## amorphous InGaZnO4 of low density (4.75 g/cm³), O atom (bonded to 2 In and 1 Ga; 3.67 Å from the defect) at an O vacancy (charge 0; the missing O was bonded to 2 In and 1 Zn; nearest metals In at 1.8 Å, Zn at 2.2 Å, In at 2.5 Å, Ga at 3.3 Å and In at 3.6 Å)
r2SCAN results
remark: such values missed their lab check; a learned potential made the glass; includes a lasting rearrangement of the glass
nuclear quadrupole coupling constant C_Q of ¹⁷O: 5.09 MHz
asymmetry parameter η of the electric field gradient tensor: 0.51